Calculated properties

1. a free-standing (011) film of 8 cation layers cut from polar orthorhombic (Pca21) ZrO2, polar axis c, 1×2 cell, with 1 × (F⁻ added on the positive face and O replaced by F on the negative face) per 76 Å² cell: r2SCAN+rVV10 (remark: not checked against measurements; it may have no barrier to the lower form; only metastable) effective coordination number in cation layer 1, counted from the positively polarized surface 5.6, effective coordination number in cation layer 2, counted from the positively polarized surface 6.4, effective coordination number in cation layer 3, counted from the positively polarized surface 6.6, effective coordination number in cation layer 4, counted from the positively polarized surface 6.4, effective coordination number in cation layer 5, counted from the positively polarized surface 6.3, effective coordination number in cation layer 6, counted from the positively polarized surface 6.3
2. unsupported 6-cation-layer Hf0.5Zr0.5O2 (010) slab cleaved from the monoclinic P21/c phase, alternating Hf/Zr planes, under +1.5% in-plane biaxial strain, no adsorbates: r2SCAN+rVV10 (remark: not checked against measurements) layer-resolved ECoN averaged over both slab faces, cation layer 1 from the surface 5.25, layer-resolved ECoN averaged over both slab faces, cation layer 2 from the surface 6.5, layer-resolved ECoN averaged over both slab faces, cation layer 3 from the surface 6.5
3. vacuum-separated HfO2 (001) slab containing 4 cation planes and constructed from the non-centrosymmetric orthorhombic structure (space group Pca2_1), polar c axis, 26 Å² surface cell with 2 H2O adsorbed per face and 1 H⁺ moved from the P+ face to the P− face: r2SCAN+rVV10 (remark: not checked against measurements) effective coordination number in cation layer 1, counted from the positively polarized surface 6.8, effective coordination number in cation layer 2, counted from the positively polarized surface 6.8, effective coordination number in cation layer 3, counted from the positively polarized surface 6.7, effective coordination number in cation layer 4, counted from the positively polarized surface 6.8